Computed values

* trigonal TiNbB in P3m1, trigonal: DFT-PBEsol enthalpy of formation -0.25 eV/atom